First-principles data

With WC, we obtain for trigonal Zn$_{5}$HgS$_{6}$ in P3m1, trigonal (remark: doubtful: it includes the strain energy of another functional's geometry) a formation energy per atom of -0.7 eV/atom. With GGA-PBEsol, we obtain for tetragonal LiAgIn$_{2}$S$_{4}$ in I-4, tetragonal a lowest zone-centre optic mode frequency (negative when imaginary) of 51.71 1/cm. Calculations on tetragonal WMoIrO$_{9}$ in P4mm, tetragonal (at 12 GPa) with rSCAN yield an average volume per atom of 13 Å^3/atom. Calculations on orthorhombic SiMoN$_{2}$F$_{4}$ in Amm2, orthorhombic with GLLB-SC (remark: doubtful) yield a hole effective mass (harmonic mean over directions) of 1.845 m0. Calculations on rhombohedral YSc$_{2}$AlN$_{4}$ in R3m, rhombohedral with GGA-PBEsol (remark: doubtful: it includes the strain energy of another functional's geometry) yield a formation energy per atom of -1.7 eV/atom. With HSE06@PBE, we obtain for cubic Be$_{4}$Se$_{3}$S in P-43m, cubic (ε$_{biax}$ = -1% in the (111) plane) a calculated bandgap of 3.4 eV. Calculations on beta-Si3N4 in P63/m (-3% uniaxial strain along [1-100], other dimensions held) with r²SCAN yield a lowest zone-centre optic mode frequency (negative when imaginary) of 169.8 1/cm. Calculations on orthorhombic Rb$_{2}$TiCl$_{4}$Br$_{2}$ in Imm2, orthorhombic with GGA-PBEsol yield an average volume per atom of 29 Å^3/atom.